Calculations on La5MgAl4 [P4/mmm] with r²SCAN yield an enthalpy of formation of -0.33 eV/atom.
With r2SCAN+rVV10, we obtain for C11H9ClN2O2 [No. 2] an enthalpy of formation of -0.18 eV/atom.
With r²SCAN, we obtain for AgRhMg [No. 156] an enthalpy of formation of -0.20 eV/atom.
With r²SCAN, we obtain for La3IrGa [P-1] an enthalpy of formation of -0.63 eV/atom.